Calculated properties

Compound  Symmetry  Case  Theory  Remark  Highest Γ-point phonon frequency [cm^-1]
GaAl4P5  I-4  -  GFN1-xTB (tight binding)  without LO-TO splitting  385
Al4 As2 In1 Sb3  Cm, monoclinic  uniaxial strain ∥ [010]: -2%  PET-OMAD-S+D3(BJ) (machine-learned potential)  without LO-TO splitting  355
wurtzite MgSe  -  ε_biax = -4.5% in the (10-10) plane  PBEsol+D3(BJ)+SOC  without LO-TO splitting  317
BaAgO2  P4/mmm  -  HSE06  without LO-TO splitting  481